{"formula": "Na2CrO4", "sg": "Cmcm", "case": "electrons as charge carriers", "xc": "r2SCAN with spin–orbit coupling", "highest power factor over relaxation time (300 K) [×10¹⁰ W/(m K² s)]": 13, "highest power factor over relaxation time (600 K) [×10¹⁰ W/(m K² s)]": 19, "highest power factor over relaxation time (900 K) [×10¹⁰ W/(m K² s)]": 18}
{"formula": "Co3Pt5", "sg": "P4/mmm", "xc": "r2SCAN", "compliances at 0 K (S11 + S12) [1/TPa]": 2.70, "compliances at 0 K (S13) [1/TPa]": -1.44, "compliances at 0 K (S33) [1/TPa]": 4.71}
{"formula": "Cr2TeO6", "sg": "P4_2/mnm", "case": "300 K", "xc": "r2SCAN+U", "cubic forces at classical thermal displacements percent of harmonic": 13, "four phonon percent of heat carrying phonons scattering": 3, "tunnelling percent of conductivity": 1}
{"formula": "BiIn2Se4", "sg": "Imma", "case": "300 K", "xc": "r2SCAN+rVV10", "cubic forces at classical thermal displacements percent of harmonic": 26, "four phonon percent of heat carrying phonons scattering": 10, "tunnelling percent of conductivity": 31}
{"formula": "La3CuSnS7", "sg": "P6_3", "case": "electrons as charge carriers", "xc": "r2SCAN with spin–orbit coupling", "Seebeck coefficient at 600 K (doping 1e+18 per cm³) [μV/K]": -683, "Seebeck coefficient at 600 K (doping 1e+19 per cm³) [μV/K]": -485, "Seebeck coefficient at 600 K (doping 1e+20 per cm³) [μV/K]": -289, "Seebeck coefficient at 600 K (doping 1e+21 per cm³) [μV/K]": -103}
{"formula": "Mg2SnGeP4", "sg": "I-4", "xc": "r2SCAN", "strongest infrared line [cm-1]": 349, "strongest infrared line's intensity [km/mol]": 1023, "total infrared intensity [km/mol]": 3098, "highest polar longitudinal frequency [cm-1]": 404}
{"formula": "CoSF", "sg": "P2/m", "case": "at 600 K", "xc": "r2SCAN", "lattice thermal conductivity (a) [W/(m K)]": 3.6, "lattice thermal conductivity (b) [W/(m K)]": 6.1, "lattice thermal conductivity (c) [W/(m K)]": 2.2}
{"formula": "Mg2C", "sg": "Fm-3m", "case": "electrons", "xc": "HSE06 with spin–orbit coupling", "Seebeck coefficient at 900 K (doping 1e+18 per cm³) [μV/K]": -566, "Seebeck coefficient at 900 K (doping 1e+19 per cm³) [μV/K]": -369, "Seebeck coefficient at 900 K (doping 1e+20 per cm³) [μV/K]": -183}
{"formula": "Ba3B6O11F2", "sg": "P2_1", "xc": "r2SCAN", "electron Frohlich coupling": 3.60, "electron polaron binding [meV]": 203, "electron polaron mass [m_e]": 1.5, "hole Frohlich coupling": 17.9, "mean longitudinal polar phonon [meV]": 53}
{"formula": "SbAsS3", "sg": "Pnma", "case": "electrons", "xc": "r2SCAN with spin–orbit coupling", "Seebeck coefficient at 600 K (doping 1e+18 per cm³) [μV/K]": -628, "Seebeck coefficient at 600 K (doping 1e+19 per cm³) [μV/K]": -431, "Seebeck coefficient at 600 K (doping 1e+20 per cm³) [μV/K]": -245, "Seebeck coefficient at 600 K (doping 1e+21 per cm³) [μV/K]": -99}
{"formula": "HgTeO3", "sg": "P-1", "xc": "r2SCAN", "electron Frohlich coupling": 2.90, "electron polaron binding [meV]": 116, "electron polaron mass [m_e]": 1.7, "hole Frohlich coupling": 4.29, "hole polaron binding [meV]": 174, "mean longitudinal polar phonon [meV]": 38}
{"formula": "2H-AgGaO2", "sg": "P63/mmc", "xc": "r2SCAN", "nearest neighbours (Ga–O) [Å]": 1.99, "nearest neighbours (Ag–O) [Å]": 2.10}
{"formula": "Sr6TiO8", "sg": "Fm-3m", "xc": "r2SCAN", "rms displacement along one axis (O, 0 K) [pm]": 5.8, "rms displacement along one axis (O, 300 K) [pm]": 8.2, "rms displacement along one axis (Ti, 0 K) [pm]": 4.0, "rms displacement along one axis (Ti, 300 K) [pm]": 6.8, "rms displacement along one axis (Sr, 0 K) [pm]": 4.0, "rms displacement along one axis (Sr, 300 K) [pm]": 8.2}
{"formula": "MnTi2GeO6", "sg": "R3", "xc": "r2SCAN+U", "net magnetic moment [μB/atom]": 0.0}
{"formula": "CaHfN2", "sg": "R-3m", "xc": "r2SCAN", "energy above hull [meV/atom]": 0.0, "cohesive energy [eV/atom]": 6.32, "density [g/cm³]": 7.88, "formation energy with spin-orbit coupling [eV/atom]": -1.816}
{"formula": "CaGe(PO4)2", "sg": "C2/c", "xc": "r2SCAN", "highest mode slope [cm-1/GPa]": 4.6, "highest mode Gruneisen parameter": 0.31, "least Gruneisen parameter of modes from 50 cm-1": 0.18, "bulk modulus [GPa]": 82}
{"formula": "GaAl3N4", "sg": "Pm", "case": "Al 2p3/2 core level", "xc": "HSE06", "binding energy from the valence band top [eV]": 70.90}
{"formula": "MnInCr4Se8", "sg": "F-43m", "case": "600 K", "xc": "r2SCAN", "cubic forces at classical thermal displacements percent of harmonic": 27, "four phonon percent of heat carrying phonons scattering": 9, "tunnelling percent of conductivity": 7}
{"formula": "Ca3P4", "sg": "Fdd2", "case": "electrons as charge carriers", "xc": "r2SCAN with spin–orbit coupling", "remark": "The undoped crystal's own electrons and holes change the coefficient by 10 μV/K or more up to 10¹⁸ per cm³ at 900 K, and the second set's often at heavier doping and lower temperature too. Those values hang on the gap, and on giving electrons and holes the same relaxation time. r2SCAN usually makes a gap too narrow. HSE06 gives these bands a gap of 1.47 eV", "Seebeck coefficient at 600 K (doping 1e+18 per cm³) [μV/K]": -654, "Seebeck coefficient at 600 K (doping 1e+19 per cm³) [μV/K]": -456, "Seebeck coefficient at 600 K (doping 1e+20 per cm³) [μV/K]": -261, "Seebeck coefficient at 600 K (doping 1e+21 per cm³) [μV/K]": -90}
{"formula": "TaMnCoAl", "sg": "F-43m", "case": "hole carriers", "xc": "HSE06 with spin–orbit coupling", "Seebeck coefficient at 600 K (doping 1e+18 per cm³) [μV/K]": 622, "Seebeck coefficient at 600 K (doping 1e+19 per cm³) [μV/K]": 426, "Seebeck coefficient at 600 K (doping 1e+20 per cm³) [μV/K]": 243, "Seebeck coefficient at 600 K (doping 1e+21 per cm³) [μV/K]": 127}
{"formula": "Ba2NiUO6", "sg": "Fm-3m", "xc": "r2SCAN+U", "mean phonon frequency (Ba) [cm-1]": 98, "mean phonon frequency (Ni) [cm-1]": 207, "mean phonon frequency (U) [cm-1]": 173, "mean phonon frequency (O) [cm-1]": 351}
{"formula": "ordered W0.5Mo0.5SeS", "sg": "P-3m1", "case": "300 K", "xc": "r2SCAN+rVV10", "frequency below which heat is carried in 100 nm grains (50%) [cm-1]": 105, "frequency below which heat is carried in 100 nm grains (90%) [cm-1]": 144}
{"formula": "AlTa3(PO4)6", "sg": "R3", "xc": "r2SCAN", "strongest Raman line [cm-1]": 1331, "strongest Raman line percent of area": 17, "strongest Raman line efficiency [×10⁻⁹ per cm per sr]": 66, "total Raman efficiency [×10⁻⁹ per cm per sr]": 390, "mean electronic permittivity": 2.99}
{"formula": "Fe3Ge2", "sg": "R-3m", "xc": "r2SCAN", "rms displacement at 298 K (Fe, c) [Å]": 0.077, "rms displacement at 298 K (Fe, perpendicular to c) [Å]": 0.067, "rms displacement at 298 K (Ge, c) [Å]": 0.076, "rms displacement at 298 K (Ge, perpendicular to c) [Å]": 0.077}